Computed values

Crystal	Symmetry	Case	Functional	Result	observed
Ca3SrO4	Pm-3m, cubic	Cu_{i} defect	the study of a defect (r²SCAN, against HSE06's band edges, with one trapped carrier's self-interaction removed)	energy of formation of the defect with the Fermi energy at the gap centre, in the growth limit that favours it 4.05 eV; formation energy of interstitial Cu at mid-gap, referenced to elemental Cu 4.05 eV	-
Bi3ScO6	R-3	-	HSEsol	calculated band-gap energy 3.40 eV	-
NbTa5C6	C2/m, monoclinic	-	r2SCAN	heat of formation -0.68 eV per atom	-
RuNb4Ta4	I4/mmm, tetragonal	(110)-oriented surface	RPBE	adsorption energy of atomic oxygen at the GGA-RPBE level -2.36 eV	-
BeCdGe2P4	I-4	-	the study of doping limits (r²SCAN+rVV10, against HSE06's band edges)	n-type doping limit below the CBM 0.22 eV; p-type dopability limit above the valence band edge 0.29 eV	-
Nb8SrO14	Pbam, orthorhombic	-	HSE06	calculated band-gap energy 0.92 eV	-
Ag16Cd7CrSi8O32	C2	-	r2SCAN	shear modulus G 14 GPa; Young's modulus 39 GPa	-
ZrSc5N6	C2/m, monoclinic	neutral V_{N} defect	r2SCAN	vacancy-induced change in total magnetic moment 0.00 μB	-
InAsO3	Pnma, orthorhombic	-	r2SCAN	calculated band-gap energy 2.59 eV	-
Ge5Te6	R-3m	neutral Te vacancy, Te-rich	r2SCAN	energy of formation 0.52 eV	-
Zn5TeSe4	I-4, tetragonal	-	r2SCAN	magnetic moment per atom 0.00 μB per atom	-
hafnium silicon selenide	P4/nmm, tetragonal	-	r2SCAN	Wulff shape elongation 1; degree of flatness of the equilibrium particle shape 16.073; area fraction of the dominant facet family in the Wulff shape 89 %; particle sphericity from the Wulff construction 0.34	-
Sc7Ag8LaBa16O32	I4/mmm, tetragonal	-	r2SCAN	calculated density 5.67 g cm⁻³; signed distance to the hull of all other phases (positive above) 29 meV/atom; cohesive energy (E_coh) 5.45 eV per atom	-
Zr4GaN3	P63/mmc, hexagonal	-	r²SCAN+rVV10	Wulff shape elongation 1.23; degree of flatness of the equilibrium particle shape 1; area fraction of the dominant facet family in the Wulff shape 36 %; weighted surface energy of the Wulff shape 2.196 J/m²; energy of formation for a particle 5 nanometres in size -1.430 eV per atom; particle sphericity from the Wulff construction 0.94	-
HfBeBi	Cmcm	-	r²SCAN+rVV10	magnetic moment per atom 0.00 μB per atom	-
MgZr3O	Cmcm	interstitial H	r2SCAN	binding energy of a single interstitial H atom 0.89 eV; change in cell volume induced by one extra hydrogen atom 1.5 Å³; difference in total cell magnetic moment (with minus without one interstitial H atom) 0.00 μB	-
double perovskite ScCa2SbO6	-	-	r²SCAN+rVV10	calculated band-gap energy 4.65 eV	-
Ag8InAl7Te16	I-4	-	HSEsol	magnetic moment per atom 0.00 μB per atom	-
BeNi2	I4/mmm, tetragonal	(001)-oriented surface	r2SCAN	surface energy γ 2.66 J/m²	-
NiSnB2O6	R-3, rhombohedral	-	r²SCAN+U	bulk modulus K 176 GPa	-
Al2Nb3	P4/mbm, tetragonal	(111)-oriented surface	r2SCAN	surface energy γ 2.46 J/m²	-
orthorhombic-I HfO2	Pbca	(101) surface	r2SCAN	surface energy γ 1.68 J/m²	-
elemental selenium	R-3, rhombohedral	-	r²SCAN+rVV10	bulk modulus K 16 GPa	Se (P3121): bulk modulus = 9 GPa
MgSrAsF	P4/nmm, tetragonal	-	r2SCAN	bulk modulus K 53 GPa	-